DFT results

## MnO(SeO4) [No. 15]
r²SCAN results
G: 51 GPa
Young's modulus (Y): 126 GPa

## Be2PN3 [Cmc21]
r2SCAN+rVV10 results
G: 195 GPa
Young's modulus (Y): 459 GPa

## CeIrGe3 [I4mm]
r²SCAN results
G: 52 GPa
Young's modulus (Y): 134 GPa

## Mg3UN4 [No. 65]
r²SCAN results
G: 85 GPa
Young's modulus (Y): 215 GPa